tetragonal AsGa₄NP₂ (I-42m, tetragonal) by HSE06 hybrid DFT → calculated energy band gap 1.5 eV
tetragonal In₂SSn (I-42d, tetragonal), -0.75% biaxial strain in the (001) plane by PET-OMat-S (machine-learned potential) (remark: without LO-TO splitting) → highest optical phonon frequency at Γ 208 cm^-1
orthorhombic Al₄AsNP₂ (Pmm2, orthorhombic), +1% uniaxial strain along [001], other dimensions held by r2SCAN meta-GGA → average nearest-neighbor distance ⟨dNN⟩ 2.240 Å, shortest As–neighbor distance in the first coordination shell 2.396 Å, maximum first-shell bond length around arsenic 2.401 Å
B4N3P (Pm) by DFT (PBEsol) → speed of sound (longitudinal, polycrystalline) 13.84 km/s, vt (polycrystal) 8.890 km/s, Debye characteristic temperature from elastic data 1501 K
rhombohedral Al₄PbSSb₄ (R3m, rhombohedral) by HSE06 hybrid DFT (remark: without LO-TO splitting) → highest optical phonon frequency at Γ 427 cm^-1
rhombohedral AlGa₃In₃P₇ (R3m, rhombohedral) by DFT (PBEsol) → conduction-band effective mass 0.10 m₀
WNb2C2Si (P63/mmc) by PET-OMat-S (machine-learned potential) → elastic modulus C44 155.1 GPa, Hill-averaged Poisson ratio 0.292, speed of sound (longitudinal, polycrystalline) 6.431 km/s, vt (polycrystal) 3.484 km/s, Debye characteristic temperature from elastic data 493.7 K
tetragonal AlNi₄Zn₃ (I4/mmm, tetragonal), at 2.5 GPa by r2SCAN meta-GGA → volume per atom 11 Å³/atom